Computed values

Task: estimate the DFT (r2SCAN) result for GeZrO4 [Cmmm].
Answer: unit cell dimension a 6.529 Å, b-axis lattice constant 6.682 Å, c lattice constant 3.066 Å, theoretical density 5.657 g/cc, mean nearest-neighbour (NN) spacing 1.938 Å and closest atom–atom distance 1.881 Å

Task: estimate the DFT-PBEsol result for Nb substituting for W in WMo2 [I4/mmm] (1 in 9).
Answer: unit cell dimension a 3.139 Å, c lattice constant 9.423 Å, average bond length at the dopant site (8 nearest neighbors) 2.734 Å and per-atom volume change ΔV/V0 0.402 %

Task: estimate the DFT-PBEsol result for the Sc_Zr defect in ZrSiC2 [P6_3mc, No. 186] (Sc doping level: 25%).
Answer: unit cell dimension a 3.328 Å, c lattice constant 10.94 Å, average bond length at the dopant site (4 nearest neighbors) 2.155 Å and per-atom volume change ΔV/V0 -0.690 %

Q: What does DFT-PBEsol give for SiP2O7 [P2_1/c, No. 14]?
A: The unit cell dimension a is 4.318 Å, the b-axis lattice constant is 7.168 Å, the c lattice constant is 6.307 Å, the theoretical density is 3.539 g/cc, the mean nearest-neighbour (NN) spacing is 1.548 Å and the β angle of the conventional unit cell is 103.8 °.
Measurements on SiP2O7 (P21/c) find a density of 3.046 g/cm³ (AIII, monoclinic, single crystal, X-ray density, X-ray diffraction).

Task: estimate the DFT (LDA) result for Mg2ZnO3 [P-3m1] (under +1.2% of biaxial strain in the (0001) plane ({111} on the underlying cubic axes)).
Answer: unit cell dimension a 2.998 Å and c lattice constant 7.174 Å

Q: What does DFT-PBEsol give for the S_F defect in H4PF [P6_3mc, No. 186] (1/6 substitution)?
A: The unit cell dimension a is 5.851 Å, the c lattice constant is 9.425 Å, the mean dopant–nearest-neighbour distance is 1.388 Å and the per-atom volume change ΔV/V0 is 5.346 %.

Task: estimate the DFT (LDA) result for the Pt_Li defect (site 2 of 3) in monoclinic Li2MnO3 (1/12 substitution).
Answer: unit cell dimension a 4.885 Å, b-axis lattice constant 8.498 Å, c lattice constant 4.978 Å, average bond length at the dopant site (6 nearest neighbors) 2.094 Å and per-atom volume change ΔV/V0 4.492 %

Task: estimate the DFT-PBE result for ordered In0.5Al0.5N [I-42d, No. 122].
Answer: unit cell dimension a 4.745 Å and c lattice constant 9.276 Å

Task: estimate the DFT (r2SCAN) result for Bi substituting for Si (next to 4 Mo, 2 Si and 4 W) in W2Mo3Si3 [Ibam] (8.33% Bi).
Answer: unit cell dimension a 9.738 Å, b-axis lattice constant 9.722 Å, c lattice constant 4.962 Å, average bond length at the dopant site (10 nearest neighbors) 2.716 Å and per-atom volume change ΔV/V0 3.190 %

Q: What does DFT-PBE give for the C_N defect (site 1 of 4) in ordered Ga0.75Al0.25N [Pm, No. 6] (C doping level: 6.25%)?
A: The unit cell dimension a is 5.216 Å, the b-axis lattice constant is 3.202 Å, the c lattice constant is 5.549 Å, the average bond length at the dopant site (4 nearest neighbors) is 1.975 Å and the per-atom volume change ΔV/V0 is 0.929 %.

Task: estimate the PBE+D3(BJ) result for Sb2Te3 [R-3m, No. 166].
Answer: unit cell dimension a 4.264 Å, c lattice constant 29.75 Å, theoretical density 6.661 g/cc, mean nearest-neighbour (NN) spacing 3.029 Å and average interlayer spacing 9.916 Å
As measured, it has a = 4.264, c = 30.458 Å (tetradymite, 298 K) and a density of 6.5 g/cm³ (rhombohedral).

Task: estimate the DFT-PBE result for the H_O defect in OsO3 [Pm-3m, No. 221] (1/24 substitution).
Answer: unit cell dimension a 3.755 Å, average bond length at the dopant site (2 nearest neighbors) 1.906 Å and per-atom volume change ΔV/V0 -0.214 %